Simulation summary

With DSH, we obtain for COSe in R3m (on the lattice of COS) a theoretical minimum direct band gap of 7.186 eV.